Simulation summary

At the ωB97M-V/C-PCM//B3LYP-D4 level, F⁻-induced Si-O bond rupture with NH₄⁺ present in the Si(OH)F₂-OSi(OH)₃ cluster model of SiO₂ in aqueous media (1 M pre-complexed etchant, +3 explicit H2O, associative route) (remark: this method missed its lab check) shows a free energy of adduct intermediate IM3 with respect to the isolated reactants at 25 °C of 25.3 kJ mol⁻¹ and a G(product complex) − G(separated reactants) at 25 °C of -16.3 kJ mol⁻¹.
According to r2SCAN+rVV10//rev-vdW-DF2, CH₂NH₂* → CHNH₂* + H* on the Al-terminated Ni₂Al₃(101̄1) surface (remark: the same calculation in rev-vdW-DF2 missed its lab check) has an energy barrier for the surface reaction from the adsorbed initial state of 1.74 eV.
According to HSE06 on r2SCAN geometries, an O atom (bonded to 3 In and 1 Zn; 3.96 Å from the defect) at interstitial H (charge -1; as a hydroxyl; nearest metals Zn at 2.2 Å, In at 2.3 Å, In at 2.4 Å, In at 2.6 Å and Zn at 2.7 Å) in amorphous In-Zn oxide (In:Zn = 2:1) (remark: such values missed their lab check; a learned potential made the glass; it may ionize in a larger cell; metals trap two of the electrons, and in HSE06 such forms are almost never as stable as charge +1; includes a lasting rearrangement of the glass) has a ¹⁷O quadrupolar coupling constant C_Q of 3.47 MHz.
According to CCSD(T)//ωB97X-D3(BJ), the gas-phase ion-pair formation e⁻ + Mo(NtBu)(OH) → Mo(NtBu)⁺ + OH⁻ + e⁻ (remark: not checked against measurements; some of this molecule's thresholds have a large triples correction) has a thermodynamic energy threshold E_thr at 0 K of 9.29 eV.
At the r2SCAN on HSE06 geometries level, a Coᵢ center in alpha-Al₂O₃ (charge +2, spin 3/2, about Ci symmetry, nucleus: Al with 6 O at 1.83 to 2.01 Å, 3.69 Å from the atom with the most spin, mean of 2 alike) shows an integrated spin magnetization in the atom's Voronoi volume of 0.002 electrons.
According to DD-r2SCAN, the Y_Hf–v_O pair in monoclinic HfO₂ (space group P2₁/c) (lowest-energy configuration for each charge state) (remark: the supercell may bias an open shell's anisotropy; not checked against measurements) has a biaxial strain coefficient of the formation energy, (001) plane, tensile strain positive, charge state q = 0 of -58 meV/% and a strain coefficient of the formation energy for uniaxial stress along [100], tension positive, charge state q = 0 of -35 meV/%.
At the r2SCAN on HSE06 geometries level, a Rh_Ge center in rutile GeO₂ (space group P4₂/mnm) (charge +1, spin 1, about D2h symmetry, nucleus: O with 2 Ge at 1.90 to 1.91 Å and 1 Rh at 1.92 Å, 1.92 Å from the atom with the most spin, mean of 2 alike) shows a ¹⁷O quadrupolar coupling constant CQ of 6.91 MHz and an integrated spin magnetization in the atom's Voronoi volume of 0.115 electrons.
At the rev-vdW-DF2 level, the band of the torsion of OH bonded to Hf (one mode per cell) at the reacting site before the step Hf-O-H* + SiH(NMe2)3 → Hf-O-SiH(NMe2)2* + HNMe2 (earlier: HfCl4 binds at O-H and loses Cl as HCl, then H2O replaces the grafted group's Cl with OH, releasing HCl (three times)) on alpha-cristobalite SiO₂ (101) surface carrying 4.9 × 10¹⁴ single silanols/cm² (slab model with a cell area of 1.6 nm²) (remark: such values missed their lab check in r2SCAN+rVV10; less sure, as it couples to atoms that were held) shows a harmonic normal-mode frequency of 419 cm⁻¹.
At the RPBE//rev-vdW-DF2 level, HCO on Mo(321) with 1.2 preadsorbed C₆H₆ per nm² (periodic surface cell of 1.67 square nanometres) (remark: the same calculation in rev-vdW-DF2 missed its lab check on clean surfaces) shows a ΔEf (vs. CH₄(g), H₂O(g), H₂(g)) of 0.89 eV.
According to RPBE//rev-vdW-DF2, Ir(C2H4)2(acac) adsorbed on Ir(111) precovered with 23.0 B per nm² (1.61 nm² cell, acac: acetylacetonate) (remark: the same calculation in rev-vdW-DF2 missed its lab check on clean surfaces; the layer has a lower arrangement that the search missed; the search may have missed a lower arrangement of the layer) has an adsorption energy E_ads (negative = bound) of -0.49 eV.
According to LC-ωPBE-D3(BJ)/SMD//B3LYP-D4, the aqueous cleavage of the Si-Si bond of Si(OH)₃-SiH₂PH₂ (a cluster model of phosphorus-doped silicon) by OH⁻ (3 additional explicit water molecules, 1 M etchant, associative mechanism) (remark: this method missed its lab check; in ωB97M-V/SMD it lies below a neighboring minimum, so is no barrier from that side) has a ΔG(TS2, Si–Si cleavage) vs. separated reactants at 25 °C of 32.2 kJ mol⁻¹.
At the PBEsol ΔSCF on r2SCAN+rVV10 geometries level, a C atom (in CH3O3S; bonded to 3 H and S) of reacted MeSO3H (split into CH3O3S (on Ti) and H (on O)) on hydroxylated (001) face of anatase-phase TiO₂ bearing 4.7 terminal OH groups per square nanometer (adsorbed at an areal density of 0.78/nm²) (remark: its lab check passed, but had no case like this; the real surface's full reconstruction is left out; other products may be lower) shows an EB(C 1s) (adsorbate-free surface E_vac = 0, calibrated to one experimental line) of 291.52 eV.
According to LAK ΔSCF on r2SCAN geometries, a Ga atom (with a share of the trapped electrons; neighbours O at 1.87, 1.89 and 1.99 Å; nearest metal Zn at 2.40 Å; 1.77 Å from the defect) at an O vacancy with one H 3.8 Å away (charge -1; as H on metal; the missing O was bonded to 2 Ga and 1 Zn; the metals nearest to the vacant site are Zn at 1.7 Å, Ga at 1.8 Å, Zn at 2.1 Å, Zn at 2.4 Å and Zn at 2.8 Å) in amorphous oxide of Ga and Zn in the atomic ratio 1:2 (remark: not checked against measurements; a learned potential made the glass; metals trap two of the electrons, and in HSE06 such forms are almost never as stable as charge +1; without the cell's charged background, about 0.2 eV higher per unit of positive charge) has a Ga 2p core-level binding energy shift relative to the Ga average in the defect-free film of -0.44 eV.
At the harmonic transition-state theory on r2SCAN+rVV10//rev-vdW-DF2 level, Rh(CH₂CHCH₂)(CO)₂* dissociation into Rh(CH₂CHCH₂)(CO)* and CO* on Rh(111) with 6.0 preadsorbed NH per nm² (periodic surface cell of 1.01 square nanometres) (remark: the same calculation in rev-vdW-DF2 missed its lab check on clean surfaces' barriers; the layer rearranges into a higher form than its reference, and a lower one may exist; the slab's lower magnetic state isn't used; may be too fast, as any rise to the separated fragments isn't counted) shows a log10 of the rate constant of the forward reaction in s⁻¹ at 200 °C of 12.0, a log10 of the rate constant of the forward reaction in s⁻¹ at 300 °C of 12.2, a log10 of the rate constant of the forward reaction in s⁻¹ at 400 °C of 12.3 and a common logarithm of the reaction probability per surface collision from the gas phase at 300 °C, layer blocking not included of 0.0.
According to r2SCAN-D4/SMD//B3LYP-D4, the aqueous cleavage of the Si-Si bond of SiH2(NH2)-SiH3 (a cluster model of silicon-rich nitride) by water (model with 3 extra explicit waters, reacting associatively in pure water) (remark: this method missed its lab check; the change with temperature is unreliable) has a lg(k/s⁻¹) per bond from Eyring theory in pure H2O at 80 °C of 2.7 and a lg(k/s⁻¹) per bond from Eyring theory in pure H2O at 160 °C of 3.1.
According to r2SCAN with semicore states, an In atom (bonded to 5 O at 2.11 to 2.21 Å) in In-Ga-Zn oxide (amorphous, 1:3:6 metal atomic ratio) (melt-quench model no. 8, without defects) (remark: such values missed their lab check, which had only other elements; a learned potential made the glass) has a nuclear quadrupole interaction constant C_Q(¹¹⁵In) of 257 MHz.
At the harmonic transition-state theory on optB88-vdW//rev-vdW-DF2 level, the reaction TiCpCl3* → TiCpCl2* + Cl* on Al-terminated γ-TiAl(110) precovered with 3.7 CH3CH(CH2)CH3 per nm² (periodic surface cell of 1.37 square nanometres) (remark: the same calculation in rev-vdW-DF2 missed its lab check on clean surfaces' barriers; the barrier may be too high, as the path starts above the reactants' lowest state; the surface itself rearranges; the layer rearranges into a higher form than its reference, and a lower one may exist; may include a further rebuilding of the surface; may be too fast, as any rise to the separated fragments isn't counted) shows a common logarithm of the reaction probability per surface collision from the gas phase at 300 °C, layer blocking not included of -4.7.
At the HSE06 level, the Pt_Si–Sn_Si pair in c-Si (charge -1, spin 1/2, about C1 symmetry, nucleus: Pt with 3 Si at 2.31 Å and 1 Sn at 2.56 Å, part of the defect and with the most spin) (remark: transition-metal guests' couplings missed their lab check; sensitive to the k-mesh; rough, as it's sensitive to the k-mesh; the orbital term is left out, and may be large) shows a ¹⁹⁵Pt dipolar hyperfine constant A_dip (A∥ = A_iso + 2A_dip) of 279 MHz.
According to HSE06, a Li_Al center in 2H-AlN (charge 0, spin 1, about Cs symmetry, nucleus: N with 4 Al at 1.89 Å, 2.9 Å from the atom with the most spin, mean of 5 alike) has a local p-channel spin population (PAW-sphere projection) of 0.033 electrons.
At the LAK on r2SCAN geometries level, an In atom (bonded to 6 O; 2.63 Å from the defect) at interstitial H (charge -1; as a hydroxyl; nearest metals Zn at 2.4 Å, Zn at 2.4 Å, In at 2.6 Å, Zn at 2.7 Å and In at 2.9 Å) in amorphous oxide of In and Zn in the atomic ratio 1:5 (remark: such values missed their lab check, which had only other elements; a learned potential made the glass; it may ionize in a larger cell; metals trap two of the electrons, and in HSE06 such forms are almost never as stable as charge +1) shows a nuclear quadrupole interaction constant C_Q(¹¹⁵In) of 198 MHz.
At the transition-state theory with Eckart tunneling on ωB97M-V//ωB97X-D3(BJ) level, the gas-phase reaction Hf(CH3O)(MeCp)2(CH3) + cyclo[OSiH2OSiH2OSiH2] → Hf(OSiH2OSiH2OSiH2OCH3)(MeCp)2(CH3) (second reactant: a molecular model of a siloxane ring of three Si; surface modeled: silica) (remark: not checked against measurements; overstated, as the saddle lies below the reactants) shows a log₁₀ of the rate coefficient in cm³ molecule⁻¹ s⁻¹ at 100 °C in the high-pressure limit of -17.9, a log₁₀ of the rate coefficient in cm³ molecule⁻¹ s⁻¹ at 200 °C in the high-pressure limit of -17.8, a log₁₀ of the rate coefficient in cm³ molecule⁻¹ s⁻¹ at 300 °C in the high-pressure limit of -17.7 and a log₁₀ of the rate coefficient in cm³ molecule⁻¹ s⁻¹ at 400 °C in the high-pressure limit of -17.6.
At the ωB97M-V//r2SCAN+rVV10 level, the reaction Zr(OiPr)3* + F* → Zr vacancy + ZrF(OiPr)3(g) at a top Zr atom (originally bonded to 6 F; already out on the surface, 6.4 Å from its lattice site) on fluorinated monoclinic ZrO₂(1̄11) surface at a F coverage of 18.0 nm⁻² (on a reconstructed surface, cell area 1.33 nm²) (remark: not checked against measurements; includes a rearrangement of the surface; the surface has many rebuilt forms, and lower ones may exist; the surface is metastable, as it has a lower form) shows an E_des of the etch product of 3.86 eV.
According to r2SCAN, a freestanding 1.74-nm-thick (110)-oriented thin film of TaC (space group Fm3̄m) (11-atomic-layer-thick film) has a N(EF) of 0.335 states/(eV atom).
According to rev-vdW-DF2, C2H6 adsorbed on Al/Ru-terminated RuAl(110) has a change in zero-point energy upon adsorption of -0.02 eV, a q_Bader(ads) of -0.01 e, an adsorption-induced work function change at a coverage of one adsorbate per 1.01 nm² of -0.43 eV and a maximum harmonic vibrational wavenumber of the adsorbate of 3023 cm⁻¹.
According to HSE06, the Ca_Ga–v_Ga pair in hexagonal GaN (total magnetic moment 1 μB for q = +1 and 0 μB for q = 0) (remark: the same atoms are lower as another defect; such barriers missed their lab check, and real ones can be far lower) has a classical barrier for electron capture at charge state +1 (configuration-coordinate diagram) of 0.94 eV and an Eb (Marcus), electron capture, q = +1 of 1.10 eV.
According to harmonic transition-state theory on optB88-vdW//rev-vdW-DF2, the reaction SiHBr3* → SiHBr2* + Br* on W(110) (remark: the same calculation in rev-vdW-DF2 missed its lab check on barriers; it probably has a faster way to split) has a log10 of the rate constant of the forward reaction in s⁻¹ at 200 °C of 12.6, a log10 of the rate constant of the forward reaction in s⁻¹ at 300 °C of 12.6, a log10 of the rate constant of the forward reaction in s⁻¹ at 400 °C of 12.6, a log10 of the reverse rate coefficient in s⁻¹ per surface site at 300 °C, for unit coverages of the reacting species of -12.1 and a log10 of the reactive sticking coefficient at 300 °C of 0.0.
At the ωB97M-V/SMD//B3LYP-D4 level, the NH₃-promoted aqueous-phase hydrolysis of the Ta-O linkage in the TaO(OH)₂-OTaO(OH)₂ cluster representing Ta₂O₅ (3 extra explicit H2O, [etchant] = 1 M, hydrolysis pathway) (remark: this method missed its lab check; no saddle was found, so a constrained structure stands in for it; includes the metal's uptake of water; the metal may hold too few waters; forms with a further bridge, which can be much lower, were left out) shows an Eel(TS) − ΣE_el(isolated reactants) for Ta–O cleavage of -134.8 kJ mol⁻¹.
At the r2SCAN level, an In atom (bonded to 5 O; 3.78 Å from the defect) at interstitial H (charge -1; as H on metal; nearest metals In at 1.8 Å, In at 2.0 Å, Ga at 3.1 Å, Ga at 3.5 Å and Ga at 3.7 Å) in amorphous oxide of In and Ga in the atomic ratio 1:1 (remark: such values missed their lab check, which had only other elements; a learned potential made the glass; usually not the lowest form at this charge) shows a nuclear quadrupole interaction constant C_Q(¹¹⁵In) of -133 MHz and an EFG asymmetry parameter η of 0.52.
At the HSE06 ΔSCF level, a Si atom (bonded to 3 O at 1.63 to 1.64 Å and 1 N at 1.72 Å; bonded to the added O; 2.7 Å into the amorphous Si4O5N2 from the interface) at an N dangling bond (backed by two Si) with O in place of the N (charge 0; 3.6 Å into the amorphous Si4O5N2 from the interface) in a stack of Si(001) with an overlayer of Si₄O₅N₂ (remark: atoms' shifts narrowly missed their lab check; one small model of the interface; the frozen core made Si's shifts 12% too large in test molecules) shows a change in the same atom's Si 2p binding energy on introducing the defect of 0.40 eV.
According to r2SCAN+rVV10 on rescaled r2SCAN geometries, B migration by the interstitial mechanism in MoSi2 (space group I4/mmm) (remark: not checked against measurements) has a diffusion barrier along [001] without ZPE correction of 2.45 eV and an energy barrier for [001] diffusion with zero-point vibrational energy from r2SCAN of 2.42 eV.
At the RPBE ΔSCF on r2SCAN+rVV10 geometries level, a surface Pt atom (bonded to 9 Pt, and to N of the adsorbate; 0.2 Å above the adsorbate-free surface's top heavy atom; one of 2 alike) beside the adsorbed product of the step Ti(NMe2)4 → Ti(NMe2)3* + NMe2* on bare Pt(111) surface (adsorbed at an areal density of 0.94/nm²) (remark: its lab check passed, but had no case like this; the program warned about the relaxation's electronic state; the product may have lower forms) shows a Pt 4f7/2 binding energy (referenced to the Fermi level, calibrated to one measured line) of 71.16 eV and an EB(Pt 4f7/2) − EB(substrate Pt 4f7/2) of 0.10 eV.
At the HSE06 on r2SCAN geometries level, a Zn atom (bonded to 3 O; to 4 O without the defect; 2.06 Å from the defect) at an O vacancy (charge 0; the missing O was bonded to 3 Zn; nearest metals Zn at 1.6 Å, Zn at 1.7 Å, Zn at 2.1 Å, Zn at 3.0 Å and Zn at 3.0 Å) in amorphous In-Ga-Zn oxide (In:Ga:Zn = 1:1:4) (remark: such values missed their lab check; a learned potential made the glass) shows a ⁶⁷Zn C_Q of -33.9 MHz.